Simulation summary

Sr3As2 [Fdd2]; TASK; mean electron effective mass 0.35 m_e
Co6TaW [Pmm2], under biaxial strain of -2% in the (001) plane; EAM (force field); energy relative to the unstrained cell 8.523 meV/atom; mean in-plane stress, positive in tension -5.685 GPa
Sr4AgCu3 [Pmm2], +0.5% uniaxial strain along [100]; CHGNet 0.3.0 (machine-learned potential); volume 29.6 Å³/atom
FeZn2Al6 [P-62m]; rMS-RPBEl; density of states within about 0.2 eV of the Fermi level 0.394 states/eV per atom
Al4AsSb3 [I-42m]; DFT (r2SCAN); calculated smallest direct gap 1.399 eV
CdCu2Se3SnTe [Amm2]; hybrid DFT (HSE06) (remark: doubtful: it includes the strain energy of another functional's geometry); energy relative to the Cm order 6.718 meV/atom
InAl5As4P2 [P3m1]; DFT (PBEsol); onset of strong absorption (10 per μm) 2.649 eV; reflectance at 589 nm 33.60 %; refractive index at 589 nm 3.753; extinction coefficient at 589 nm 0.126; refractive index at 193 nm 1.123; extinction coefficient at 193 nm 2.581
NbPt [P2/m]; BLYP; density of states within about 0.2 eV of the Fermi level 0.606 states/eV per atom
Fe5NiPd3Pt [P4mm], under biaxial strain of -1.5% in the (100) plane; DFT (r2SCAN); density of states within about 0.2 eV of the Fermi level 0.609 states/eV per atom; spin polarisation near the Fermi level -57.94 %; largest spin moment on one atom 3.115 μB
Cs2PbTe2 [Ibam]; DFT (PBEsol); formation energy -0.78 eV/atom
MgPt4Ti2Zn [R-3m]; DFT (PBEsol); calculated band gap 0.00 eV
Zr2PtNiSi4 [Pm]; DFT (r2SCAN); density of states within about 0.2 eV of the Fermi level 0.507 states/eV per atom
TaV5C4 [P4/m]; hybrid DFT (HSE06); density of states within about 0.2 eV of the Fermi level 0.352 states/eV per atom
Ge4Ir3La2Rh [P-4m2], pressure: 20 GPa; DFT (r2SCAN); reflectance at 589 nm 50.04 %; extinction coefficient at 589 nm 2.831; refractive index at 193 nm 1.990; extinction coefficient at 193 nm 1.744
BaBiCuS3 [P2_1/m], -0.75% [010] uniaxial strain; AM05; calculated smallest direct gap 0.987 eV
F6HgP6Zn2 [C2/m]; vdW-DF3-opt1; formation energy -1.18 eV/atom